Simulation summary

HISS run on near-interface W_Zn plus H in an a-Al2O3/a-InGaZn4O7 stack, d_int = 6.9 Å (in a-InGaZn4O7, from interface #1) (remark: one site in one model; shallow levels aren't counted; a lower state of another sort isn't counted) finished: q(EF = E_VBM), a-InGaZn4O7 = 5 e, stable charge state with the Fermi level at the conduction band minimum of a-InGaZn4O7 = 3 e
TASK run on chlorine interstitial near the heterointerface of an amorphous HfO2 film on amorphous InGaZn4O7, 3.2 Å into the amorphous InGaZn4O7 from interface 2, bonded to 3 Hf + 1 In + 1 Zn at charge +3, bonded to 2 Zn at charge -1 (remark: one site in one model; shallow levels aren't counted) finished: q(EF = E_VBM), a-InGaZn4O7 = 1 e, stable charge state with the Fermi level at the conduction band minimum of a-InGaZn4O7 = -1 e